First-principles data

P42/nmc-phase Hf0.5Zr0.5O2 with 3.12% Si cation substitution and uncompensated vacancies on 3.12% of the O sites, cell and ions relaxed to zero stress, single Zr16Hf15SiO62 SQS cell by HSE06 on r2SCAN+rVV10 geometries (remark: not checked against measurements) → energy of the highest filled state with respect to the polar Pca2_1 phase's, with the anions as the alignment reference 0.38 eV, anion-aligned conduction band edge, with the polar Pca21 phase's conduction band edge as zero -0.15 eV